First-principles data

GaSc3N4 (P-43m, No. 215), same cell size and shape as GaY3N4 | HSE06 hybrid DFT | theoretical lowest direct bandgap 2.556 eV
BSnN2Cl (I-4m2, No. 119) | HSEsol | theoretical lowest direct bandgap 2.536 eV
tetragonal barium carbide | GW (G₀W₀@PBE) | theoretical lowest direct bandgap 4.177 eV
WSTe (R3m, No. 160), at 2 GPa | PBE+D3(BJ) | theoretical lowest direct bandgap 1.732 eV